First-principles data

Ag2PtMg (space group No. 123) | DFT (r2SCAN) | average volume of magnesium atoms by Bader partitioning 5.6 Å^3 | average volume of platinum atoms by Bader partitioning 23.6 Å^3 | average volume of silver atoms by Bader partitioning 18.1 Å^3
CuMn2P3O12 (space group No. 2) | r2SCAN+U | average volume of copper atoms by Bader partitioning 10.9 Å^3 | average volume of manganese atoms by Bader partitioning 7.3 Å^3 | average volume of phosphorus atoms by Bader partitioning 2.8 Å^3 | average volume of oxygen atoms by Bader partitioning 14.5 Å^3